formula, case, functional, remark, result
α-cristobalite SiO2(101) with 4.9 single Si-OH groups per nm², "reaction O-AlMe2* → O-Al(CH2)* + CH4 (hydrogen transfer between ligands; following O-H* + AlMe3 → O-AlMe2* + CH4; the grafted Al is bonded to one O and one OH of the surface), in-plane supercell area 1.63 nm²", ωB97M-V//r²SCAN+rVV10 with a CCSD(T) cluster correction, not checked against measurements; a lower path may exist, "forward reaction barrier, Ea,fwd 3.46 eV"
complex of Hf(C2H5)Cl3 with Zn(C2H5)Cl formed when HfCl4 and Zn(C2H5)2 exchange ligands in the gas phase, multiplicity: singlet, ωB97X-D3(BJ), -, separation of the zinc and chlorine atoms between which the reaction forms a bond 2.29 angstrom; Mayer bond order for the zinc–chlorine bond established in the course of the reaction 0.58
amorphous ternary oxide containing indium and zinc in a mole ratio of 1 to 5, "In atom (with a share of the trapped electrons; neighbours O at 2.13, 2.14, 2.14 and 2.21 Å; nearest metal Zn at 2.66 Å; 2.18 Å from the defect) at an O vacancy (charge 0; the missing O was bonded to 1 In and 3 Zn; nearest metals Zn at 1.6 Å, Zn at 1.7 Å, In at 2.2 Å, Zn at 2.6 Å and Zn at 3.1 Å)", r²SCAN, not checked against measurements; a learned potential made the glass; with the core hole its sign may differ, initial-state contribution to the In 1s binding energy shift from the average over In atoms in the defect-free film 0.23 eV; initial-state indium 1s core-electron binding energy minus that of the same atom without the defect 0.10 eV
bond scission in a free Au(CO) molecule yielding Au and CO, -, PBE0-D3(BJ)//ωB97X-D3(BJ), not checked against measurements, bond cleavage energy at 0 K 0.76 eV